Q: What does DFT-PBE give for TiNbN2(11-20) (space group P-6m2) (5.9 Å thick film)?
A: The work function Φ is 3.96 eV.

Q: What does DFT-PBEsol give for the (001) surface of FeSi-type RuSi (space group P213) (7.0 Å film)?
A: The work function Φ is 4.80 eV.

Task: estimate the DFT-PBE result for ordered Zr0.5Ti0.5N(110) (space group P4/mmm) (8.8 Å thick film).
Answer: work function Φ 2.27 eV

Task: estimate the revPBE result for Ta2BP(11-20) (space group R-3m) (10.0 Å thick film).
Answer: work function Φ 4.16 eV